Simulation summary

With r2SCAN+rVV10, we obtain for the reaction O-H* + Zr(NMe2)4 → O-Zr(NMe2)3* + HNMe2 (first ligand exchange) on α-cristobalite SiO2(101) with 4.9 Q3 silanols (single Si-OH) per nm² (surface cell area 1.63 nm²) a Zr-O bond length of the newly formed bond in the product of 1.98 Å. Calculations on the reaction OH* + MeSO3H → O3SMe* + H2O (surface group's replacement) on hydroxylated (-111) surface of monoclinic ZrO2, bearing 4.5 bridging OH groups per square nanometre (surface cell area 1.33 nm²) with r2SCAN+rVV10 (remark: the product isn't quite the equation's) yield a Zr-O bond length of the newly formed bond in the product of 2.30 Å.